Calculated properties

According to PET-OMat-S (machine-learned potential), Li2CuRh3S6 (R-3, No. 148) has a formation energy of -0.64 eV/atom.

According to PET-OMat-S (machine-learned potential), BaSrNi4 (Immm, No. 71) has a formation energy of 0.07 eV/atom.